Compound & Symmetry & System & Theory & Remark & Result \\
\hline
chromium dinitride (CrN₂) & P6̄m2, hexagonal & n-type conduction & r²SCAN + spin-orbit coupling & The undoped crystal's own electrons and holes change the coefficient by 10 μV/K or more up to 10¹⁸ per cm³ at 600 K and up to 10²⁰ at 900 K, and the second set's often at heavier doping and lower temperature too. Those values, of which some even have their sign reversed, hang on the gap, and on giving electrons and holes the same relaxation time. r2SCAN usually makes a gap too narrow. HSE06 gives these bands a gap of 0.47 eV & Seebeck coefficient at 600 K (doping 1e+18 per cm³) -305 μV/K; Seebeck coefficient at 600 K (doping 1e+19 per cm³) -479 μV/K; Seebeck coefficient at 600 K (doping 1e+20 per cm³) -294 μV/K; Seebeck coefficient at 600 K (doping 1e+21 per cm³) -145 μV/K \\
calcium manganese germanium garnet (Ca₃Mn₂Ge₃O₁₂) & I4₁/a, tetragonal & temperature: 300 K & r²SCAN+U & - & median free path (heat carriers) 33 nm; median speed (heat carriers) 3.6 km/s; median lifetime (heat carriers) 8.8 ps \\
V₄Co₅As₅ & I4̄, tetragonal & - & r2SCAN meta-GGA & without LO-TO splitting & top optical phonon 340 cm-1 \\
barium manganite (BaMnO₃) & P6₃cm, hexagonal & temperature: 300 K & r²SCAN+U & - & lattice thermal conductivity within one 100 nm grain (a) 1.9 W/(m K); lattice thermal conductivity within one 100 nm grain (b) 1.9 W/(m K); lattice thermal conductivity within one 100 nm grain (c) 26 W/(m K) \\